Calculated properties

Sr2ThO4 in Pbam
functional: DFT-PBEsol
mean surface energy of the equilibrium morphology: 0.89 J m⁻²
fractional area of the dominant set of symmetry-equivalent faces on the Wulff polyhedron: 32 %
flatness of the Wulff construction: 1.03
Wulff shape elongation: 1.032
equilibrium crystal shape (ECS) sphericity Ψ: 0.93
formation energy of a 5-nanometer particle: -3.153 eV atom⁻¹

MoGe2 in P6222
functional: DFT-PBEsol
mean surface energy of the equilibrium morphology: 1.506 J m⁻²
fractional area of the dominant set of symmetry-equivalent faces on the Wulff polyhedron: 52 %
flatness of the Wulff construction: 1
Wulff shape elongation: 1.07
equilibrium crystal shape (ECS) sphericity Ψ: 0.96
formation energy of a 5-nanometer particle: -0.024 eV atom⁻¹

B4Mn2Ti in Immm, no. 71
functional: DFT-PBEsol
mean surface energy of the equilibrium morphology: 3.166 J m⁻²
flatness of the Wulff construction: 1.01
Wulff shape elongation: 1.04
equilibrium crystal shape (ECS) sphericity Ψ: 0.92
formation energy of a 5-nanometer particle: -0.520 eV atom⁻¹

LaO6Tl3 in Ia-3, no. 206
functional: DFT-r2SCAN
mean surface energy of the equilibrium morphology: 0.57 J m⁻²
fractional area of the dominant set of symmetry-equivalent faces on the Wulff polyhedron: 100 %
flatness of the Wulff construction: 1
Wulff shape elongation: 1
formation energy of a 5-nanometer particle: -1.367 eV atom⁻¹

CoFe6Si in R-3m, no. 166
functional: DFT-r2SCAN
mean surface energy of the equilibrium morphology: 2.50 J m⁻²
flatness of the Wulff construction: 1.02
Wulff shape elongation: 1
equilibrium crystal shape (ECS) sphericity Ψ: 0.97
formation energy of a 5-nanometer particle: 0.064 eV atom⁻¹

LuMoO4 in P2/c, no. 13
functional: DFT-r2SCAN
mean surface energy of the equilibrium morphology: 0.97 J m⁻²
fractional area of the dominant set of symmetry-equivalent faces on the Wulff polyhedron: 39 %
flatness of the Wulff construction: 1.11
Wulff shape elongation: 1.26
equilibrium crystal shape (ECS) sphericity Ψ: 0.896
formation energy of a 5-nanometer particle: -2.792 eV atom⁻¹

As4BeCdSn2 in I-4, no. 82
functional: r2SCAN+rVV10
mean surface energy of the equilibrium morphology: 0.813 J m⁻²
fractional area of the dominant set of symmetry-equivalent faces on the Wulff polyhedron: 33 %
flatness of the Wulff construction: 1
Wulff shape elongation: 1.08
equilibrium crystal shape (ECS) sphericity Ψ: 0.96
formation energy of a 5-nanometer particle: -0.038 eV atom⁻¹

C5Nb5Ti in Cm, no. 8
functional: DFT-PBEsol
mean surface energy of the equilibrium morphology: 2.21 J m⁻²
fractional area of the dominant set of symmetry-equivalent faces on the Wulff polyhedron: 64.3 %
flatness of the Wulff construction: 1.01
Wulff shape elongation: 1.03
equilibrium crystal shape (ECS) sphericity Ψ: 0.82
formation energy of a 5-nanometer particle: -0.513 eV atom⁻¹

MnO6Sr2Ti in Fm-3m, no. 225
functional: r2SCAN+U
mean surface energy of the equilibrium morphology: 1.37 J m⁻²
flatness of the Wulff construction: 1
Wulff shape elongation: 1
equilibrium crystal shape (ECS) sphericity Ψ: 0.97
formation energy of a 5-nanometer particle: -2.890 eV atom⁻¹

Lu2Re3Si5 in P4/mnc, no. 128
functional: DFT-r2SCAN
mean surface energy of the equilibrium morphology: 1.85 J m⁻²
fractional area of the dominant set of symmetry-equivalent faces on the Wulff polyhedron: 45 %
flatness of the Wulff construction: 1.309
Wulff shape elongation: 1
equilibrium crystal shape (ECS) sphericity Ψ: 0.94
formation energy of a 5-nanometer particle: -0.350 eV atom⁻¹

N4ScZr4 in C2/m, no. 12
functional: DFT-r2SCAN
mean surface energy of the equilibrium morphology: 1.60 J m⁻²
fractional area of the dominant set of symmetry-equivalent faces on the Wulff polyhedron: 63 %
flatness of the Wulff construction: 1.012
Wulff shape elongation: 1
equilibrium crystal shape (ECS) sphericity Ψ: 0.83
formation energy of a 5-nanometer particle: -1.615 eV atom⁻¹

Ti4PN2 in Cmcm
functional: DFT-r2SCAN
mean surface energy of the equilibrium morphology: 1.75 J m⁻²
fractional area of the dominant set of symmetry-equivalent faces on the Wulff polyhedron: 59 %
flatness of the Wulff construction: 1.031
Wulff shape elongation: 1.29
equilibrium crystal shape (ECS) sphericity Ψ: 0.88
formation energy of a 5-nanometer particle: -1.422 eV atom⁻¹

ditantalum silicide in I4/mcm, no. 140
functional: DFT-r2SCAN
mean surface energy of the equilibrium morphology: 2.74 J m⁻²
flatness of the Wulff construction: 1.1
Wulff shape elongation: 1
equilibrium crystal shape (ECS) sphericity Ψ: 0.96
formation energy of a 5-nanometer particle: -0.270 eV atom⁻¹

γ-brass Ag5Cd8
functional: r2SCAN+rVV10
mean surface energy of the equilibrium morphology: 1.084 J m⁻²
flatness of the Wulff construction: 1
Wulff shape elongation: 1
equilibrium crystal shape (ECS) sphericity Ψ: 0.98
formation energy of a 5-nanometer particle: 0.085 eV atom⁻¹

Cu2Ga3Zr2 in I4/mmm, no. 139
functional: DFT-r2SCAN
mean surface energy of the equilibrium morphology: 1.174 J m⁻²
fractional area of the dominant set of symmetry-equivalent faces on the Wulff polyhedron: 25 %
flatness of the Wulff construction: 1.18
Wulff shape elongation: 1
equilibrium crystal shape (ECS) sphericity Ψ: 0.92
formation energy of a 5-nanometer particle: -0.072 eV atom⁻¹

C2CrTi in R-3m, no. 166
functional: DFT-r2SCAN
mean surface energy of the equilibrium morphology: 1.52 J m⁻²
fractional area of the dominant set of symmetry-equivalent faces on the Wulff polyhedron: 100 %
flatness of the Wulff construction: 1.02
Wulff shape elongation: 1
equilibrium crystal shape (ECS) sphericity Ψ: 0.81
formation energy of a 5-nanometer particle: -0.291 eV atom⁻¹

InLi2 in Cmcm, no. 63
functional: DFT-r2SCAN
mean surface energy of the equilibrium morphology: 0.685 J m⁻²
fractional area of the dominant set of symmetry-equivalent faces on the Wulff polyhedron: 32 %
flatness of the Wulff construction: 1.19
Wulff shape elongation: 1.06
equilibrium crystal shape (ECS) sphericity Ψ: 0.95
formation energy of a 5-nanometer particle: -0.255 eV atom⁻¹

B2LaPt6 in R-3m, no. 166
functional: DFT-r2SCAN
mean surface energy of the equilibrium morphology: 1.471 J m⁻²
fractional area of the dominant set of symmetry-equivalent faces on the Wulff polyhedron: 31 %
flatness of the Wulff construction: 1.11
Wulff shape elongation: 1
equilibrium crystal shape (ECS) sphericity Ψ: 0.95
formation energy of a 5-nanometer particle: -0.549 eV atom⁻¹

rutile hafnium(IV) oxide, face: (3 0 1)
functional: r2SCAN+rVV10
mean surface energy of the equilibrium morphology: 1.71 J m⁻²
fractional area of the dominant set of symmetry-equivalent faces on the Wulff polyhedron: 39 %
flatness of the Wulff construction: 1
Wulff shape elongation: 1.23
equilibrium crystal shape (ECS) sphericity Ψ: 0.93
formation energy of a 5-nanometer particle: -3.639 eV atom⁻¹

lanthanum tritelluride in Cmcm, no. 63
functional: r2SCAN+rVV10
mean surface energy of the equilibrium morphology: 0.35 J m⁻²
fractional area of the dominant set of symmetry-equivalent faces on the Wulff polyhedron: 58 %
flatness of the Wulff construction: 3.14
Wulff shape elongation: 1
equilibrium crystal shape (ECS) sphericity Ψ: 0.74
formation energy of a 5-nanometer particle: -1.140 eV atom⁻¹

Pb2MnTeO6 in C2/m
functional: r2SCAN+U
mean surface energy of the equilibrium morphology: 0.69 J m⁻²
flatness of the Wulff construction: 1.04

CdSn2As2 in I41/amd
functional: r2SCAN+rVV10
remark: with most of the surface rearranged
mean surface energy of the equilibrium morphology: 0.52 J m⁻²
fractional area of the dominant set of symmetry-equivalent faces on the Wulff polyhedron: 51 %
flatness of the Wulff construction: 1
Wulff shape elongation: 1.13
equilibrium crystal shape (ECS) sphericity Ψ: 0.96
formation energy of a 5-nanometer particle: 0.032 eV atom⁻¹

MgZr2In5 in P4/mmm
functional: DFT-r2SCAN
mean surface energy of the equilibrium morphology: 0.74 J m⁻²
flatness of the Wulff construction: 1
Wulff shape elongation: 1.03
equilibrium crystal shape (ECS) sphericity Ψ: 0.89
formation energy of a 5-nanometer particle: -0.196 eV atom⁻¹

N4Sc3Zr in Pm-3m, no. 221
functional: DFT-r2SCAN
mean surface energy of the equilibrium morphology: 1.47 J m⁻²
fractional area of the dominant set of symmetry-equivalent faces on the Wulff polyhedron: 100 %
flatness of the Wulff construction: 1
Wulff shape elongation: 1
equilibrium crystal shape (ECS) sphericity Ψ: 0.81
formation energy of a 5-nanometer particle: -2.009 eV atom⁻¹

B2 ScZn in Pm-3m, no. 221
functional: DFT-PBEsol
mean surface energy of the equilibrium morphology: 1.524 J m⁻²
fractional area of the dominant set of symmetry-equivalent faces on the Wulff polyhedron: 59 %
flatness of the Wulff construction: 1
Wulff shape elongation: 1
equilibrium crystal shape (ECS) sphericity Ψ: 0.96
formation energy of a 5-nanometer particle: -0.172 eV atom⁻¹

Li2CdSnS4 in Pmn21
functional: r2SCAN+rVV10
mean surface energy of the equilibrium morphology: 0.489 J m⁻²
formation energy of a 5-nanometer particle: -0.912 eV atom⁻¹

CrIr3 in P6_3/mmc, no. 194
functional: DFT-r2SCAN
mean surface energy of the equilibrium morphology: 2.82 J m⁻²
fractional area of the dominant set of symmetry-equivalent faces on the Wulff polyhedron: 43 %
flatness of the Wulff construction: 1.05
Wulff shape elongation: 1
equilibrium crystal shape (ECS) sphericity Ψ: 0.96
formation energy of a 5-nanometer particle: 0.094 eV atom⁻¹

Co7Ni2 in P-31m, no. 162
functional: DFT-PBEsol
mean surface energy of the equilibrium morphology: 2.618 J m⁻²
flatness of the Wulff construction: 1.03
Wulff shape elongation: 1
equilibrium crystal shape (ECS) sphericity Ψ: 0.93
formation energy of a 5-nanometer particle: 0.225 eV atom⁻¹

HfMoNb2 in F-43m, no. 216
functional: DFT-r2SCAN
mean surface energy of the equilibrium morphology: 2.23 J m⁻²
fractional area of the dominant set of symmetry-equivalent faces on the Wulff polyhedron: 42 %
flatness of the Wulff construction: 1
Wulff shape elongation: 1
equilibrium crystal shape (ECS) sphericity Ψ: 0.97
formation energy of a 5-nanometer particle: 0.353 eV atom⁻¹

BiGaSn2 in R3m, no. 160
functional: r2SCAN+rVV10
mean surface energy of the equilibrium morphology: 0.658 J m⁻²
fractional area of the dominant set of symmetry-equivalent faces on the Wulff polyhedron: 31 %
flatness of the Wulff construction: 1
Wulff shape elongation: 1.05
equilibrium crystal shape (ECS) sphericity Ψ: 0.97
formation energy of a 5-nanometer particle: 0.190 eV atom⁻¹

C3Ta2Zr in P-3m1, no. 164
functional: DFT-r2SCAN
mean surface energy of the equilibrium morphology: 1.73 J m⁻²
fractional area of the dominant set of symmetry-equivalent faces on the Wulff polyhedron: 100 %
flatness of the Wulff construction: 1
Wulff shape elongation: 1
equilibrium crystal shape (ECS) sphericity Ψ: 0.81
formation energy of a 5-nanometer particle: -0.634 eV atom⁻¹

Mo4Ta3Ti2 in I4/mmm, no. 139
functional: DFT-r2SCAN
mean surface energy of the equilibrium morphology: 2.55 J m⁻²
flatness of the Wulff construction: 1.02
Wulff shape elongation: 1
equilibrium crystal shape (ECS) sphericity Ψ: 0.95
formation energy of a 5-nanometer particle: 0.237 eV atom⁻¹